Calculations on TiW [P4/nmm] with HSE12s yield a density of states within about 0.2 eV of the Fermi level of 1.001 states/eV per atom and a mean Fermi velocity of 3.646 10⁵ m/s.
Calculations on Ru3As2 [P-3m1] with optB86b-vdW yield a calculated band gap of 0.00 eV.